C8H28F10N4O2Ti2 [P21/c]; GGA-PBEsol (remark: not the ground state); lattice constant c: 11.89 Å; density: 1.794 g/cm³; mean distance to the nearest neighbour: 1.232 Å; β of the conventional cell: 122.6 °; shortest distance from C to its first shell of neighbours: 1.098 Å; longest distance from C to its first shell of neighbours: 1.103 Å
MgCd2HgS4 [I-42m], +0.8% axial strain in the [100] direction; HSE; lattice constant c: 11.68 Å; density: 4.817 g/cm³; mean distance to the nearest neighbour: 2.491 Å; shortest distance from Mg to its first shell of neighbours: 2.452 Å; longest distance from Mg to its first shell of neighbours: 2.452 Å; mean transverse strain: -0.331 %
Mg2Zn4SeTe5 [P3m1]; GGA-PBEsol (remark: doubtful); lattice constant c: 21.36 Å
AgCuHgGeTe4 [I-4], +1.6% axial strain in the [110] direction; r²SCAN; lattice constant c: 12.02 Å; density: 6.494 g/cm³; mean distance to the nearest neighbour: 2.637 Å; shortest distance from Cu to its first shell of neighbours: 2.562 Å; longest distance from Cu to its first shell of neighbours: 2.564 Å; mean transverse strain: -0.556 %
luzonite Cu3AsS4, (100) in-plane biaxial strain of +2.4%; r²SCAN; lattice constant c: 10.72 Å; density: 4.433 g/cm³; mean distance to the nearest neighbour: 2.279 Å; shortest distance from S to its first shell of neighbours: 2.270 Å; longest distance from S to its first shell of neighbours: 2.311 Å; strain normal to the (100) plane: -2.844 % [experiment: unstrained Cu3AsS4 (I-42m): c = 10.44 Å; unstrained Cu3AsS4 (lusonite, I-42m): density = 4.478 g/cm³ (298 K, mineral, pycnometric)]
SrO2 [I4/mmm], -2% axial strain in the [100] direction; HSE; lattice constant c: 6.733 Å; density: 4.781 g/cm³; mean distance to the nearest neighbour: 1.842 Å; shortest distance from Sr to its first shell of neighbours: 2.591 Å; longest distance from Sr to its first shell of neighbours: 2.633 Å; mean transverse strain: 0.551 % [experiment: unstrained SrO2 (CaC2 type, I4/mmm): c = 6.59 Å; unstrained SrO2 (tetragonal, I4/mmm): density = 4.71 g/cm³ (X-ray density)]
BP [P63/mmc]; r²SCAN+rVV10 (remark: doubtful: two programs disagree under rev-vdW-DF2); lattice constant c: 7.904 Å
Ba2MnO3 [P-3m1], P = 8 GPa; HSE; lattice constant c: 8.772 Å; density: 6.559 g/cm³; mean distance to the nearest neighbour: 2.474 Å; shortest distance from O to its first shell of neighbours: 2.325 Å; longest distance from O to its first shell of neighbours: 2.635 Å; change in volume: -7.208 %
InNi2Al [P4/mmm]; r²SCAN (remark: doubtful); lattice constant c: 6.265 Å
SiGe4 [R-3m], (11-20) in-plane biaxial strain of -1%; HSE; lattice constant c: 48.23 Å; density: 4.826 g/cm³; mean distance to the nearest neighbour: 2.411 Å; shortest distance from Si to its first shell of neighbours: 2.390 Å; longest distance from Si to its first shell of neighbours: 2.404 Å
CoSn2 [I4/mcm], +1% uniaxial strain along [100]; r²SCAN; lattice constant c: 5.419 Å; density: 9.037 g/cm³; mean distance to the nearest neighbour: 2.713 Å; shortest distance from Sn to its first shell of neighbours: 2.715 Å; longest distance from Sn to its first shell of neighbours: 3.444 Å; mean transverse strain: -0.210 % [experiment: unstrained CoSn2 (C16 (CuAl2 type), I4/mcm): a = 6.361, c = 5.452 Å (X-ray diffraction)]
AgAuGa2Se4 [I-4], +2.25% axial strain in the [100] direction; HSE; lattice constant c: 11.06 Å; density: 6.332 g/cm³; mean distance to the nearest neighbour: 2.483 Å; shortest distance from Ag to its first shell of neighbours: 2.658 Å; longest distance from Ag to its first shell of neighbours: 2.659 Å; mean transverse strain: -0.893 %